DFT results

Ta₂Zr₃Ge₃ (space group P6₃/mcm), (101̄0) facet
functional: r2SCAN meta-GGA
surface formation energy: 2.1 J/m²

Cu₃Ge₂Sb (space group P6₃/mmc), (101̄3) facet
functional: r2SCAN meta-GGA
surface formation energy: 0.7 J/m²

TaNaO₃ (space group R3̄c), (011̄2) facet
functional: r2SCAN meta-GGA
surface formation energy: 1.3 J/m²

FeMnGe₂ (space group P2₁), (010) facet
functional: r2SCAN meta-GGA
surface formation energy: 1.0 J/m²

Ni₂CaSi₂ (space group I4/mmm), (102) facet, nonmagnetic calculation
functional: r2SCAN meta-GGA
surface formation energy: 1.4 J/m²

half-Heusler AlLiSi, (211) facet
functional: r2SCAN meta-GGA
remark: may be polar
surface formation energy: 1.2 J/m²

CaSrF (space group P4/nmm), (001) facet
functional: r2SCAN meta-GGA
surface formation energy: 0.5 J/m²

PtOsZr₂Sb₂ (space group P4̄m2), (112) facet
functional: GGA-PBEsol
surface formation energy: 1.8 J/m²

Mo₃Ti₄Hf (space group R3̄m), (101̄4) facet
functional: r2SCAN meta-GGA
surface formation energy: 2.3 J/m²

Al₄InN₅ (space group P2₁), (102) facet
functional: r2SCAN+rVV10
surface formation energy: 2.3 J/m²

KRbAs (space group R3̄m), (011̄5) facet
functional: r2SCAN meta-GGA
surface formation energy: 0.3 J/m²

Re₂VTa (space group Fm3̄m), (110) facet
functional: r2SCAN meta-GGA
surface formation energy: 3.4 J/m²